compound	symmetry	system	theory	remark	vacuum work function [eV]
MgSc2Br6	C2/m	sheet, 2 layers	rVV10	-	3.86
NbTi2Mo2S10	No. 8	two-dimensional (2D) nanosheet, 2-layer stack	HSE03	-	6.20
Ti3Pt5	No. 123	(110) surface plane, thickness t = 11.7 Å	r2SCAN+SOC	-	4.62
Ti2Sn	No. 194	(10-10) surface plane, thickness t = 16.3 Å	r²SCAN	-	4.21
FeRh2Ge	-	(100) slab, roughly 8 angstroms thick, using the ordered phase's crystallographic axes, outermost iron atoms replaced by ruthenium	HSE12	doubtful	4.63
PdGeBi	C2/m	(100) surface, 4.4 Å film	PBEsol	-	4.01
MnSnSb2O8	No. 65	(010) surface plane, thickness t = 6.8 Å	PBEsol	not the ground state	5.56
Pd5Zn4Al	No. 123	(110) surface plane, thickness t = 6.6 Å	HSE06	-	4.67